Computed values

## Fm-3m Rh (100) grown on Pnma SrZrO3 (010)
r2SCAN+rVV10 results
remark: this method failed a lab check: work of separation
separation work: 1.80 J m⁻²

## crystalline Ti3TaC4/ZrO2 interface
r²SCAN results
remark: a learned potential made the glass
separated-electrode WF: 3.812 eV
unrelaxed Wad: 1.788 J m⁻²

## AlN (0001) covered by NbCr2
r2SCAN with HSE06 band edges results
remark: this method failed its lab check
ΦBn: 2.92 eV
ΦBp: 2.68 eV

## Pnma SrCO3 (100) with a P-6m2 WN (0001) overlayer
r2SCAN+rVV10 with HSE06 band edges results
remark: this method failed a lab check: a barrier's change between two metals on one substrate
ΦBn: 2.37 eV
ΦBp: 4.04 eV

## O-terminated diamond (001) covered by HfN
r2SCAN with HSE06 band edges results
remark: this method failed its lab check
ΦBn: 3.80 eV
ΦBp: 1.50 eV

## P2_1/m Nb2Se3 (10-1) grown on P2_1/m TaSe3 (001)
r2SCAN+rVV10 results
separation work: 0.63 J m⁻²
d_min (film–substrate): 2.85 Å
junction contact potential: -0.77 eV

## F-43m InP (110) on a P-4m2 AlInAs2 (112) [zincblende (110)] substrate, lattice match 2
r2SCAN+rVV10 with dielectric-dependent hybrid r2SCAN band edges results
remark: not checked against measurements
valence-band edge of the film above that of the substrate: -0.20 eV
conduction-band edge of the film above that of the substrate: -0.25 eV

## Im-3m W(110) on F-43m InP(110)
r2SCAN+rVV10 results
remark: this method failed a lab check: work of separation
separation work: 2.71 J m⁻²

## monolayer Mo0.25W0.75Te2 stacked on monolayer MoSe2
r2SCAN+rVV10 with HSE06 band edges results
conduction-band edge of the top layer above that of the bottom layer: 0.155 eV

## CoAl(110) on WSi2(101) (molybdenum disilicide structure)
r2SCAN+rVV10 results
ideal work of separation (W_sep): 4.05 J m⁻²
adhesion work (no more than twice the surface energy of the metal): 4.05 J m⁻²
wetting angle θ: 59 degrees
interfacial distance: 1.79 Å

## P4/mmm CoPt (101) grown on I4/mmm Ca4As2O (001)
r2SCAN+rVV10 results
d_min (film–substrate): 2.65 Å
interface dipole potential: 2.49 eV

## Pnma Ca2Si (001) on an I4/mmm Nd2O2Te (101) substrate
r2SCAN+rVV10 with HSE06 band edges results
remark: 4f levels left out
valence-band edge of the film above that of the substrate: 2.01 eV
conduction-band edge of the film above that of the substrate: 0.52 eV

## Pt(001) on WO3(−101) (monoclinic tungsten trioxide structure)
r2SCAN+rVV10 with HSE06 band edges results
ΦBn: 0.12 eV

## F-43m BeTe (110) on a F-43m AlAs (110) substrate
r2SCAN+rVV10 with HSE06 band edges results
valence-band edge of the film above that of the substrate: 0.24 eV

## AlAs0.25P0.75/MgS0.5Se0.5 on GaAs(110)
HSE06+SOC results
valence-band edge of the first layer above that of the second layer: 1.486 eV
calculated band gap of the first layer: 1.983 eV
calculated band gap of the second layer: 3.843 eV

## Im-3m Nb(110) on P21/c LaTaO4(100)
r2SCAN+rVV10 results
d_min (film–substrate): 2.11 Å
interface dipole potential: 2.44 eV